Calculated properties

According to r2SCAN+rVV10, SrZn2As2(0001) covered by Cr(111) has a shortest interatomic distance across the interface of 2.61 Å and an interface dipole (ID) of -0.19 eV.
According to DFT-r2SCAN, the interface between crystalline WN and Al2O3, interfacial oxygen 4.5 nm⁻² (remark: a learned potential made the glass) has a separated-electrode WF of 5.742 eV.
According to r2SCAN+rVV10 with HSE06 band edges, Fm-3m TiC(100) on Pnma Cs2S(001) (remark: this method failed a lab check: a barrier's change between two metals on one substrate) has an n-type SBH of 2.37 eV and a p-type SBH of 0.85 eV.
At the r2SCAN+rVV10 level, rhombohedral Al2O3(01-12) covered by GeSe(100) shows a work of interfacial separation of 0.46 J m⁻², a shortest interatomic distance across the interface of 2.72 Å and an interface dipole (ID) of 0.20 eV.
At the DFT-HSE06 level, Ge(110) on top of CdSiAs2(110) (remark: not checked against measurements) shows a band offset VBM(film) − VBM(substrate) of 0.81 eV and a band offset CBM(film) − CBM(substrate) of 0.06 eV.
According to r2SCAN with hybrid band edges, a film of Hf0.9Al0.1O1.19N0.51 on GaP (remark: a learned potential made the glass; this method failed its lab check) has an electron injection barrier of 0.729 eV and a hole injection barrier of 1.415 eV.
At the a dielectric-dependent hybrid+SOC level, the interface of CaZrO3 with Ba0.5Sr0.5Sn0.75Ge0.25O3 grown on CaZrO3(001) (remark: this method failed a lab check: barrier for electrons) shows a band offset CBM(second layer) − CBM(first layer) of -2.933 eV.
According to r2SCAN+rVV10 with HSE06 band edges, Au(111) on LaPO4(001) (monazite structure) has an n-type SBH of 4.21 eV.
At the r2SCAN+rVV10 level, Ba2ZnAs2(010) covered by TaB(010) shows a shortest interatomic distance across the interface of 2.65 Å and an interface dipole (ID) of 2.58 eV.
According to r2SCAN+rVV10 with HSE06 band edges, V3B4(001)/VFeSb(110) (remark: this method failed a lab check: a barrier's change between two metals on one substrate) has an n-type SBH of 0.63 eV and a p-type SBH of 0.81 eV.
At the r2SCAN+rVV10 level, Bi2OS2(001) covered by Co2FeAl(100) (remark: this method failed a lab check: work of separation) shows a work of interfacial separation of 2.53 J m⁻².
At the a dielectric-dependent hybrid+SOC level, KNbO3/CaTiO3 on SrTiO3(001) (remark: this method failed a lab check: barrier for electrons) shows a band offset CBM(second layer) − CBM(first layer) of 0.809 eV.
According to r2SCAN+rVV10, Ni3B(010) covered by LaSe(100) has a work of interfacial separation of 2.97 J m⁻², a shortest interatomic distance across the interface of 2.32 Å and a work function of the film minus that of the substrate of -2.00 eV.
According to r2SCAN+rVV10, CuBSe2(110) covered by Hf3Ge2(110) has a shortest interatomic distance across the interface of 2.11 Å and an interface dipole (ID) of -0.24 eV.
According to r2SCAN+rVV10 with HSE06 band edges, TiN(001) deposited on zinc blende-type BP(110) has an n-type SBH of 1.29 eV.
According to DFT-r2SCAN, PdGe on AlGaSb2(110) has an interfacial energy of 0.48 J m⁻².
According to r2SCAN+rVV10, P-3m1 Co2AlSi2(0001) on P63/mmc V2AlC(0001) has a work of interfacial separation of 4.49 J m⁻², a shortest interatomic distance across the interface of 2.32 Å and a work function of the film minus that of the substrate of 0.11 eV.
According to r2SCAN+rVV10, P21/m Pt6Si5(001) on I-42m Zr3GeO8(101) has a shortest interatomic distance across the interface of 1.66 Å and an interface dipole (ID) of 1.88 eV.
At the DFT-r2SCAN level, the GaAs(001)–Ti2Ga interface shows an interfacial energy of 0.34 J m⁻².
According to DFT-r2SCAN, the interface between largely disordered ReZr and HfO2, interfacial oxygen 4.5 nm⁻² (remark: a learned potential made the glass; this method failed its lab check) has an effective work function of 3.815 eV.
At the HSE06+SOC level, the interface of CdSe0.9375S0.0625 with Mg0.3125Cd0.6875Se grown on ZnTe(001) shows a band offset CBM(second layer) − CBM(first layer) of 0.349 eV, a band offset VBM(first layer) − VBM(second layer) of 0.175 eV, a computed band gap Eg of the first layer of 1.413 eV and a computed band gap Eg of the second layer of 1.937 eV.
According to r2SCAN+rVV10, P63/mmc Ru(10-11) on P2/c YTaO4(001) has a shortest interatomic distance across the interface of 2.02 Å and an interface dipole (ID) of 0.26 eV.
According to r2SCAN with HSE06 band edges, ZrGe2 on BP(001) (remark: this method failed a lab check: a barrier's change between two contacts on one III–V crystal; this method failed a lab check: a barrier's change between two nitrides or other such compounds on Si or Ge) has an n-type SBH of 1.39 eV and a p-type SBH of 0.56 eV.
At the r2SCAN+rVV10 level, R-3m CuCrO2(1-102) on Fm-3m ZrO2(110) shows a work of interfacial separation of 1.34 J m⁻², a shortest interatomic distance across the interface of 1.89 Å and an interface dipole (ID) of 1.00 eV.